Computed values

With r2SCAN+rVV10, we obtain for AuCaScTe3 in No. 11 an E(VB) − E(VB−1) of 0.37 eV.
Calculations on tetragonal AuCsI3 perovskite in No. 139 with r2SCAN+rVV10 yield an E(VB) − E(VB−1) of 0.39 eV.
With r2SCAN+rVV10, we obtain for Cs4CaCl6 in R-3c an E(VB) − E(VB−1) of 0.00 eV.
With r2SCAN+rVV10, we obtain for Ga2Se2Te2Zn in No. 5 an E(VB) − E(VB−1) of 0.26 eV.